Formula	Space group	System	Method	Result
Zn2Al7	P-31m	(10-10) surface, 12.7 Å film	r2SCAN+D3(BJ)	density of states within about 0.2 eV of the Fermi level 0.394 states/eV per atom
titanium cobalt nickel silicide (Ti₂CoNi₂Si₄)	No. 156	-	DFT-PBEsol	elastic constant C33 276.9 GPa; elastic constant C44 61.14 GPa; Poisson's ratio (Hill average) 0.317; longitudinal speed of sound in a polycrystal 7.205 km/s; transverse speed of sound in a polycrystal 3.728 km/s; elastic Debye temperature 520.4 K
strontium aluminum sulfide (SrAl₂S₄)	No. 66	neutral antisite Sr on the Al sublattice, pure-element reservoirs, 28-atom supercell	r2SCAN+rVV10	formation energy 1.29 eV
calcium titanium fluoride (CaTiF₆)	No. 225	(001) surface, slab thickness = 4.1 Å	HISS	ionization energy 11.47 eV